With HSE06, we obtain for AuBaSbSr (F-43m) a calculated minimum direct band gap of 1.364 eV, a directional harmonic mean hole mass ⟨1/mh*⟩⁻¹ of 0.237 m_0, a polycrystalline shear modulus in the Voigt-Reuss-Hill approximation of 20.09 GPa, a VRH Young's modulus of 50.60 GPa, an elastic constant C11 of 74.22 GPa and an elastic constant C12 of 15.50 GPa. With DD-r²SCANH, we obtain for Al4MgO8Zn (R3m) a calculated minimum direct band gap of 7.731 eV. In experiments on unstrained BaF2 (fluorite, Fm-3m), the smallest direct gap is 11.0 eV (single crystal, Γ15-Γ1 interband transition, above exciton peak, reflection spectra). With GW (G0W0 from r²SCAN), we obtain for cubic BaF2 ((110) in-plane biaxial strain of -0.8%) a calculated minimum direct band gap of 9.967 eV. Calculations on OPoSr2 (P4/nmm) (under +1.5% shear between [001] and [110]) with HSE06 yield a calculated minimum direct band gap of 2.627 eV. Calculations on CdHgS2 (Cm) (lattice fixed to that of HgZnS2) with PBEsol (remark: doubtful: a control may not isolate what it is meant to, or may not be quite as described) yield a calculated minimum direct band gap of 0.554 eV. Calculations on Mg4Nb2O9 (P6_3/m) with DSH yield a calculated minimum direct band gap of 7.121 eV. Calculations on GeSi3 (P-4m2) with HSE06 yield a calculated minimum direct band gap of 1.256 eV. With DD-r²SCANH, we obtain for AsClSe (P2_1/m) a calculated minimum direct band gap of 1.776 eV. Calculations on MgPb2S4Sn (Pmm2) (lattice fixed to that of Pb2CdSnS4) with HSE06 yield a calculated minimum direct band gap of 0.202 eV. With evGW0@r²SCAN, we obtain for MgZnS2 (Pmc21) a calculated minimum direct band gap of 4.632 eV. With HSE06, we obtain for RbS2Tl3 (P-4m2) (pressurized to 0.5 GPa) (remark: doubtful) a calculated minimum direct band gap of 0.622 eV. With r²SCAN-L, we obtain for BiAlO3 (Cm) a calculated minimum direct band gap of 2.880 eV.